First-principles data

[HSE06] rock-salt ScS in Fm-3m: density of states within about 0.4 eV of the Fermi energy = 0.428 states/eV per atom
[SCAN] HfNb2VN4 in P3m1, neutral v_N (next to 3 Hf, 1 N and 3 V), supercell of 32 atoms: density of states within about 0.4 eV of the Fermi energy = 0.365 states/eV per atom
[r2SCAN+rVV10] SnP2 in Pa-3: density of states within about 0.4 eV of the Fermi energy = 0.190 states/eV per atom
[HISS] ReAl12 in Im-3: density of states within about 0.4 eV of the Fermi energy = 0.180 states/eV per atom
[LDA] Si7C in Cm: density of states within about 0.4 eV of the Fermi energy = 0.099 states/eV per atom
[r2SCAN] ZrCl, neutral V_Zr in a sheet, supercell of 36 atoms: density of states within about 0.4 eV of the Fermi energy = 0.409 states/eV per atom
[r2SCAN] PtAgBi2 in P-3m1: density of states within about 0.4 eV of the Fermi energy = 0.361 states/eV per atom
[HISS] TaSn2 in P3112: density of states within about 0.4 eV of the Fermi energy = 0.323 states/eV per atom
[HSE06] Zr3Rh2PdAlIn2 in Amm2: density of states within about 0.4 eV of the Fermi energy = 0.388 states/eV per atom
[r2SCAN+SOC] Ga3Bi in P4mm, In_Bi, 1/8 substitution: density of states within about 0.4 eV of the Fermi energy = 0.398 states/eV per atom
[PBEsol] Au4Ag5InSn2 in P3m1, neutral V_Au (site 1 of 4), supercell of 48 atoms: density of states within about 0.4 eV of the Fermi energy = 0.307 states/eV per atom
[r2SCAN+D3(BJ)] HfSnS3Te in Cm, neutral Hf vacancy (5-fold site), 24-atom cell (remark: doubtful: the average over energy may be far from the value at the Fermi level itself, and can even change the other way): density of states within about 0.4 eV of the Fermi energy = 0.082 states/eV per atom
[MS1] BaAu4Bi in F-43m, Sr_Ba, 25% Sr-doped: density of states within about 0.4 eV of the Fermi energy = 0.331 states/eV per atom
[vdW-DF3-opt2] Ti3Te in Pm-3n, neutral B_i, supercell of 32 atoms: density of states within about 0.4 eV of the Fermi energy = 1.238 states/eV per atom
[HSE12s] HfZr3Se6Te2 in P3m1, Sb substituting for Se (site 2 of 6), 1 in 24: density of states within about 0.4 eV of the Fermi energy = 0.115 states/eV per atom
[vdW-DF3-opt2] SnTe2 in P4_2/nmc (remark: doubtful: it relaxed to a cell whose proportions differ from the given one's by over 8%): density of states within about 0.4 eV of the Fermi energy = 0.358 states/eV per atom
[HSE06] Sn2GeTe4 in P-1, neutral Kr_i, supercell of 35 atoms: density of states within about 0.4 eV of the Fermi energy = 0.350 states/eV per atom
[r2SCAN+rVV10] CoAuCuSn3 in P-3m1: density of states within about 0.4 eV of the Fermi energy = 0.471 states/eV per atom
[LDA] HfZrPd4In2 in P-6m2: density of states within about 0.4 eV of the Fermi energy = 0.612 states/eV per atom
[r2SCAN] Ta6Mo3W2Co in Immm: density of states within about 0.4 eV of the Fermi energy = 0.604 states/eV per atom, Voigt–Reuss–Hill shear modulus = 101.1 GPa, E_VRH = 266.5 GPa, enthalpy of mixing ΔH_mix from the Immm end members Ta6Mo5Co and Ta6W5Co = 5.397 meV/atom, Hill-averaged Poisson ratio = 0.318, longitudinal sound speed in the polycrystalline material = 4.977 km s⁻¹
[LDA] MnFe2Al in Fm-3m (remark: not the ground state): density of states within about 0.4 eV of the Fermi energy = 1.117 states/eV per atom, spin polarization around the Fermi energy = 68.20 %, largest single-site spin moment (m_max) = 2.497 Bohr magnetons
[HSE06] Pt4Pd4Bi in I4/mmm: density of states within about 0.4 eV of the Fermi energy = 0.689 states/eV per atom
[PBEsol] Ti2WC2 in R3m: density of states within about 0.4 eV of the Fermi energy = 0.365 states/eV per atom
[optB86b-vdW] Pt2Sn3 in P6_3/mmc, Sc_Sn (10-fold site), 16.7% Sc-doped: density of states within about 0.4 eV of the Fermi energy = 0.313 states/eV per atom
[PBEsol] RuIr3O8 in R-3, neutral V_Ir, supercell of 24 atoms: density of states within about 0.4 eV of the Fermi energy = 0.550 states/eV per atom
[HSE06] Ti4N in Cmmm, C_N, 1/6 substitution: density of states within about 0.4 eV of the Fermi energy = 0.428 states/eV per atom
[r2SCAN+SOC] La2Ni4GeP3 in Cmm2: density of states within about 0.4 eV of the Fermi energy = 0.509 states/eV per atom
[r2SCAN] Sc2V3O8 in C2/m: density of states within about 0.4 eV of the Fermi energy = 0.235 states/eV per atom, spin polarization around the Fermi energy = 99.47 %, largest single-site spin moment (m_max) = 1.480 Bohr magnetons
[r2SCAN] Pd6Ga8Al in R-3, neutral Ga_i, supercell of 30 atoms: density of states within about 0.4 eV of the Fermi energy = 0.248 states/eV per atom
[LDA] VSi2 in I4/mmm, Ge substituting for Si, 1 in 18: density of states within about 0.4 eV of the Fermi energy = 0.438 states/eV per atom
[r2SCAN] MnFe2Ni5 in C2/m, Co substituting for Mn, 1 in 4: density of states within about 0.4 eV of the Fermi energy = 0.584 states/eV per atom, spin polarization around the Fermi energy = -49.52 %, net μ_spin per cell = 51.16 Bohr magnetons, largest single-site spin moment (m_max) = 3.660 Bohr magnetons
[HSE12s] ScIr2Ga4 in R-3m: density of states within about 0.4 eV of the Fermi energy = 0.349 states/eV per atom